DFT results

According to DFT-PBEsol, a neutral W-on-Ta antisite in TaNbW2 (Fm-3m) (32-atom cell, from the pure elements) has a formation energy of -0.08 eV.

At the hybrid DFT (HSE06) level, CaLa₂Te₃ (101̄0) (#164) (thickness t = 11.7 Å) shows a vacuum work function of 3.16 eV.

At the hybrid DFT (HSE06) level, a Ti-for-Zr substitution (TiZr) in La₂O₆SrZr (#146) (substitution level 1/4) shows a computed max. energy gap near EF of 5.300 eV and a computed HOMO-LUMO gap of 5.300 eV.

According to DFT (LDA), C₇Ta₃Ti₂V₂ (#166) has a DOS near EF (about ±0.4 eV) of 0.367 states/eV per atom.

According to DFT-PBEsol, In₂MgPo₄ (101) (#121) (thickness t = 11.4 Å) has an electron affinity of 4.17 eV.

According to hybrid DFT (HSE06), Sc5ZrRu6 (Immm) has a DOS near EF (about ±0.4 eV) of 0.486 states/eV per atom.

At the DFT-PBEsol level, Au₃Ni₂PdSn₆ (101̄0) (#164) (thickness t = 7.1 Å) shows a computed band gap of 0.00 eV.

At the DFT (r2SCAN) level, a neutral Hg vacancy (site 2 of 3) in HgZnTe2 (P1) (24-atom cell) shows a mean radial displacement of the defect's first coordination shell (positive outward) of -0.267 Å and a maximum change in position of a host atom of 0.286 Å.